Computed values

A nearest-neighbor Va_Sn–Ta_Sn pair in rutile O2Sn [#136] (charge -2, spin 1/2, about C1 symmetry, nucleus: Sn with 6 O at 1.97 to 2.10 Å, 5.07 Å from the atom with the most spin) was studied in r2SCAN on HSE06 geometries (remark: the isotropic part lacks core polarization), where its isotropic ¹¹⁹Sn hyperfine coupling a equals 28.5 MHz and its axial ¹¹⁹Sn hyperfine coupling b (A∥ = a + 2b) equals -1.24 MHz.